| Formula | Symmetry | Case | Theory | Remark | Local magnetic moment on the Al atom in charge state 0, within its PAW sphere [Bohr magnetons] |
|---|---|---|---|---|---|
| CN4Si2 | Aea2 | substitutional aluminum impurity at the carbon site (AlC) | DFT-r2SCAN | the spin is unsure | -0.02 |